Simulation summary

[PET-OMAD-S (machine-learned potential)] Mg4LaZn in Pmma: volume per atom = 23.7 Å³/atom
[DFT (PBEsol)] In2SSe2 in Cc, monoclinic: volume per atom = 27.9 Å³/atom
[DFT (PBEsol)] Y6Sb5S in C2/m, monoclinic: N(E) within ~0.4 eV of EF = 0.217 states/eV per atom
[LAK] ScMn2B6 in Immm, orthorhombic, non-spin-polarized (remark: doubtful: it includes the strain energy of another functional's geometry): total energy relative to the ferromagnetically initialized calculation = 303.1 meV per Mn atom